Task: estimate the r2SCAN+U, with Eu²⁺ and U = 5 eV result for LiEuCl3 (R3c, #161).
Answer: electronic band gap from Hubbard-corrected r2SCAN with 4f states included 4.09 eV

Task: estimate the r2SCAN+U, with Eu²⁺ and U = 5 eV result for EuBrF (Pnma).
Answer: electronic band gap from Hubbard-corrected r2SCAN with 4f states included 3.50 eV

Task: estimate the r2SCAN+U, with Eu²⁺ and U = 5 eV result for Eu4Ti3O10 (I4/mmm, #139) (U: 5, valence: 2).
Answer: electronic band gap from Hubbard-corrected r2SCAN with 4f states included 0.27 eV

Q: What does r2SCAN+U, with Eu²⁺ and U = 5 eV give for Eu2SeF2 (P-3m1, #164)?
A: The electronic band gap from Hubbard-corrected r2SCAN with 4f states included is 2.04 eV.

Q: What does r2SCAN+U, with Gd³⁺ and U = 5 eV give for GdAg2 (I4/mmm, #139) (U: 5, valence: 3)?
A: The electronic band gap from Hubbard-corrected r2SCAN with 4f states included is 0.00 eV.

Q: What does r2SCAN+U, with Eu²⁺ and U = 5 eV give for Eu2IrH6Cl (R-3m, #166) (U: 5, valence: 2)?
A: The electronic band gap from Hubbard-corrected r2SCAN with 4f states included is 2.57 eV.

Q: What does r2SCAN+U, with Eu²⁺ and U = 5 eV give for Eu2RhIr (Fm-3m, #225) (U: 5, valence: 2)?
A: The electronic band gap from Hubbard-corrected r2SCAN with 4f states included is 0.00 eV.

Q: What does r2SCAN+U, with Eu²⁺ and U = 5 eV give for Eu2RhPd (Amm2, #38)?
A: The electronic band gap from Hubbard-corrected r2SCAN with 4f states included is 0.00 eV.